Formula & Space group & Theory & Hill-averaged shear modulus G$_H$ [GPa] & Young's modulus (Voigt–Reuss–Hill average) [GPa] & Elastic constant C$_{11}$ [GPa] & Elastic constant C$_{12}$ [GPa] & Elastic constant C$_{13}$ [GPa] & Elastic constant C$_{33}$ [GPa] \\
\hline
Sr$_2$PtAl & R3m, No. 160 & MACE-MPA-0 (machine-learned potential) & 9.25 & 24.55 & 46.78 & 27.25 & 11.91 & 29.51 \\